GGA-PBEsol gives Cd4FeOTe4 in I-4 a volume of 28.1 Å³/atom. EAM (force field) gives WPt3CuAg in I4/mmm a volume of 14.9 Å³/atom.